Within PET-MAD-S 1.6+D3(BJ) (machine-learned potential), sodium bismuth disulfide (space group P4/mmm, No. 123) is found to have a relative energy vs. I41/amd ordering of 70.50 meV atom⁻¹. Within HSE06, BiLa2Te (space group Pmmn, No. 59) (remark: doubtful: it includes the strain energy of another functional's geometry) is found to have a relative energy vs. I41/amd ordering of 4.568 meV atom⁻¹. Within r2SCAN, Pb2STe (space group Fddd) (I-4m2 order) is found to have a relative energy vs. I41/amd ordering of 0.000 meV atom⁻¹.